When Ba3Sr3Pb2SiGe3 (space group C2) is calculated with SevenNet-0 (machine-learned potential), the lowest optical phonon at the zone centre (negative if imaginary) is 37.58 cm⁻¹. When Fe3B (space group I-42m) (under biaxial strain of -3% in the (001) plane) is calculated with PBEsol+DMFT, the largest lasting moment of a d shell in the paramagnet is 0.762 μB, the largest instantaneous moment of a d shell is 1.915 μB and the mass enhancement of the quasiparticles is 1.883. When Y6NbO12 (space group R-3) is calculated with MACE-MPA-0 (machine-learned potential), the volume is 14 Å³ per atom. When C4H6N6O3 (space group C2/c) (+2.4% biaxial strain parallel to (001), zero out-of-plane strain) is calculated with r2SCAN+D3(BJ) (remark: doubtful), the hole mass (harmonic mean over directions) is 5.613 m_e. We ran optB86b-vdW on WPt5 (space group P4/mmm) and found that its calculated band gap is 0.0 eV. When InAl5N5Sb (space group Cm) is calculated with MACE-MPA-0 (machine-learned potential), the bulk modulus is 80 GPa. When Al5HfN6 (space group C2/m) is calculated with r²SCAN, the density is 6.165 g/cm³, the mean distance to the nearest neighbour is 1.993 Å, the lattice constant a is 5.082 Å, the lattice constant b is 8.814 Å, the lattice constant c is 5.068 Å and the β of the conventional cell is 109.4 °. When As2SSe2 (space group R-3m) (+2.4% uniaxial deformation along [11-20], cell otherwise fixed) is calculated with HSE06+D3, the electron effective mass is 0.15 electron masses. When beta-TeO2 (space group Pbca) (under biaxial strain of -1.5% in the (001) plane) is calculated with r2SCAN+D3(BJ), the electron effective mass is 0.50 electron masses. When Hf4Si2CP (space group P-3m1) is calculated with SOGGA, the lowest optical phonon at the zone centre (negative if imaginary) is 67.54 cm⁻¹. We ran GGA-PBEsol on Cd4Hg2SeTe5 (space group Cm) (at p = 3 GPa) and found that its volume is 31 Å³ per atom. We ran GGA-PBEsol on IrNi2Cu2Al5 (space group P4mm) and found that its density of states within about 0.2 eV of the Fermi level is 0.274 states/eV per atom.